MACE-MPA-0 (machine-learned potential) predicts that LaCu2Si in R-3m (remark: without LO-TO splitting) has a top zone-centre optical mode of 297 cm^-1.
PBEsol gives MgZn3Se2Te2 in Pm (on the lattice of CdZn3Se2Te2) (remark: without LO-TO splitting) a top zone-centre optical mode of 274 cm^-1.
PET-MAD-S 1.6 (machine-learned potential) gives W3VC4 in #38 (remark: without LO-TO splitting) a top zone-centre optical mode of 730 cm^-1.
PBEsol predicts that CuSi2P3 in #44 (-3% isotropic strain within the (100) plane) (remark: without LO-TO splitting) has a top zone-centre optical mode of 545 cm^-1.
PBEsol gives SrNiGe in #129 (remark: without LO-TO splitting) a top zone-centre optical mode of 225 cm^-1.
PBEsol predicts that CuHg2GaTe3S in #8 (remark: without LO-TO splitting) has a top zone-centre optical mode of 287 cm^-1.
PBEsol gives SnGe4Se2Te3 in #8 (remark: without LO-TO splitting) a top zone-centre optical mode of 182 cm^-1.
rVV10 predicts that Na2MoBr6 in #148 (ε_[11-20] = -4.5%, uniaxial) (remark: without LO-TO splitting) has a top zone-centre optical mode of 224 cm^-1.